Computed values

DFT-PBEsol run on ellisite (Tl₃AsS₃), on the lattice of Tl3SbS3 finished: theoretical lowest direct bandgap = 0.950 eV
DFT-PBEsol run on LiRbSe (P6̄m2) finished: static εr = 8.0
DFT-PBEsol run on AlGaNP (P222₁) finished: DOS near EF (about ±0.2 eV) = 0.092 states/eV per atom, Hill-averaged shear modulus GH = 62.98 GPa, Hill-averaged Young's modulus = 160.9 GPa, isotropic Poisson ratio (VRH) = 0.278, HV (empirical estimate) = 9.510 GPa, polycrystalline longitudinal sound velocity = 7.241 km/s
PBEsol+DMFT run on RuMnTi₂ (Fm3̄m) finished: largest local d moment surviving at long times in the paramagnet = 0.616 μB, largest instantaneous d-shell magnetic moment = 2.043 μB, effective mass enhancement = 1.461
rVV10 run on SnMgO₂ (I4mm), -0.5% biaxial strain in the (100) plane finished: E(ε) − E(0) = 0.129 meV/atom, average of the two in-plane principal stresses (tension taken as positive) = -0.236 GPa
DFT (r2SCAN) run on LuY2N3 (Imm2) finished: frequency of the lowest Γ-point optical mode (negative values denote imaginary frequencies) = 118.7 cm⁻¹
DFT-PBEsol run on AgAlO2 (Pna21), +1.2% shear strain between [001] and [010] finished: E(ε) − E(0) = 0.173 meV/atom, shear stress component = 0.369 GPa
hybrid DFT (HSE06) run on ordered MgSe₀.₇₅Te₀.₂₅ (Cm) finished: ρ = 3.411 g/cm^3, average distance from each atom to its closest neighbor = 2.604 Å, a-axis length = 15.80 Å, unit cell dimension b = 4.317 Å, lattice constant c = 7.466 Å, angle between the a and c axes of the conventional cell = 118.1 °